DFT results

According to PET-MAD, by heating in classical dynamics, Zr₃O₃N₂ [P1̄, triclinic] (temperature: 1200) has an onset temperature of the first change in average crystal symmetry in MD heating runs using a universal machine-learning potential of 188 K.